Computed values

A (11-20) slab of bismuth gallium fluoride BiGaF6 (space group R-3) (top layer F, then 2 F) was studied in r2SCAN, where its surface formation energy equals 0.50 J/m2.

InSiTe3(0001) (space group P-31m) (top layer 3 Te, then Si) was studied in r2SCAN+rVV10, where its surface formation energy equals 0.14 J/m2.

ilmenite-type cadmium metastannate(10-14) (top layer O, then 2 O) was studied in r2SCAN, where its surface formation energy equals 1.08 J/m2.

Within r2SCAN, the (110) surface of zinc-blende AlP (space group F-43m) (ending in AlP over AlP) is found to have a surface formation energy of 1.04 J/m2.